formula & space group & theory & shear modulus [GPa] & Young's modulus [GPa] \\
\hline
PaAl$_4$ & Imma & r2SCAN & 60 & 149 \\
Ba$_7$In$_3$O$_2$ & I4/mmm & r2SCAN & 14 & 36 \\